crystal; case; theory; remark; result
lone Mg adatom on a suspended 1T-PtSe2 sheet, one layer thick, with a single Pt vacancy; -; HSE06+rVV10 on r2SCAN+rVV10 geometries; "the same calculation in r2SCAN+rVV10 missed its lab check; may not be converged"; "energy at the top of the pass-through barrier, relative to the atom far from the sheet -1.18 eV; ΔE_TS for passing through the sheet (ref. adatom on pristine sheet) -0.37 eV"
reactant complex of the gas-phase protolysis Pt(CH3O)(CH3)(cod) + CH3OH → Pt(CH3O)2(cod) + CH4; "singlet; cod: 1,5-cyclooctadiene"; ωB97X-D3(BJ); -; "H–C separation for the bond created by the reaction 4.10 angstrom; H-C Mayer bond order (bond formed by the reaction) 0.00"
CH3 adsorbed on Si-terminated PtSi(011) (axes b < a < c) precovered with 3.8 CH2CHCH2 per nm²; A = 1.58 nm²; rev-vdW-DF2; this method missed its lab check on clean surfaces; "E_ads (negative if bound) -2.57 eV; ΔΔE_ads vs. clean surface (positive = weaker binding) 0.46 eV"
amorphous In-Ga-Zn oxide (In:Ga:Zn = 3:1:1); "O atom (bonded to 2 In and 2 Zn; 3.54 Å from the defect) at interstitial H (charge +1; as a hydroxyl; nearest metals In at 2.3 Å, In at 2.6 Å, In at 2.7 Å, In at 2.9 Å and In at 3.3 Å)"; DFT-r2SCAN; "such values missed their lab check; a learned potential made the glass; includes a lasting rearrangement of the glass"; "nuclear quadrupole coupling constant C_Q of ¹⁷O 3.91 MHz; asymmetry η_Q of the quadrupole coupling tensor 0.76"